optB88-vdW gives Na₂LiBi₃S₆ (space group No. 12) (remark: doubtful: the cell and its end members may not have kept one structure) a mixing energy relative to NaBiS₂ and LiBiS₂ in the R-3m structure of 6.076 meV per atom.